DFT results

Compound & Symmetry & measured & Theory & Result \\
\hline
RbCu2ThCl8 & P-1 & - & r²SCAN+rVV10 & computed direct band gap 0.35 eV; computed band gap with SOC 0.35 eV \\
Tl2HgHfCl6 & R3 & - & r²SCAN+rVV10 & computed direct band gap 3.73 eV; computed band gap with SOC 3.51 eV \\
NaRa4B3N6 & Im-3m & - & HSE06 & computed direct band gap 3.73 eV; computed band gap with SOC 2.27 eV; computed minimum direct band gap with spin-orbit coupling 3.52 eV \\
Al2S3 & Cc & Al2S3 (wurtzite): band gap 4.1 eV (298 K); Al2S3 (α, P61): band gap 4.1 eV (300 K) & HSE06 & computed direct band gap 3.62 eV; computed band gap with SOC 3.62 eV \\
VOF3 & Pc & - & HSE06 & computed direct band gap 4.80 eV; computed band gap with SOC 4.80 eV \\
Fe13Ti7O30 & P1 & - & HSE06 & computed direct band gap 1.26 eV \\
Na3Yb2(BO3)3 & Amm2 & - & HSE06 & computed direct band gap 4.02 eV \\
AlAsO4 & I41md & - & r²SCAN & computed direct band gap 1.67 eV \\